DFT results

We ran PBE+D3(BJ) on a neutral selenium monovacancy (site 2 of 2) in trigonal In3GaSe2S2 (P3m1, #156) (32-atom supercell at +1.5% equibiaxial strain parallel to (0001), pure elements as reservoirs) and found that its ΔE_f is 2.16 eV.

We ran GGA-PBE on a neutral silicon antisite on the titanium site in orthorhombic TiMoSi2 (Pmn21, #31) (cell size N_atoms = 32) and found that its avg. 1NN radial relaxation around the defect (+ outward, − inward) is 0.000 Å and its max. displacement of host atoms is 0.138 Å.

When D019 Zr3Al(0001) surface (5.0 Å thick) is calculated with r2SCAN meta-GGA, the E_surf is 1.77 J/m2.

When trigonal In2BAs3 (P3m1, #156) is calculated with GGA-PBE, the E_form is 0.15 eV/atom.

We ran WC on orthorhombic MnFeNi2(110) surface (Pmmm, #47) (8.3 Å thick) and found that its N(E) within ~0.2 eV of E_F is 0.722 states/eV per atom, its electron spin polarization in an energy window around E_F is -48.06 % and its largest single-site spin moment (m_max) is 3.591 μ_B.

When orthorhombic CaCu2O3 (Pmmn, #59) is calculated with PBE+D3(BJ), the N(E) within ~0.4 eV of E_F is 0.291 states/eV per atom.

When Ti3TaSi8 (Amm2) is calculated with GGA-PBE, the N(E) within ~0.4 eV of E_F is 0.353 states/eV per atom.

When trigonal Mg2ZnO3(10-10) surface (P-3m1, #164) (10.4 Å thick) is calculated with SCAN, the ionisation energy is 4.04 eV.